First-principles data

Compound; Symmetry; Case; Functional; Calculated energy gap between occupied and unoccupied states [eV]
TiPdSi; No. 62; In_Pd center, on 1 of 16 sublattice sites; hybrid DFT (HSE06); 0.000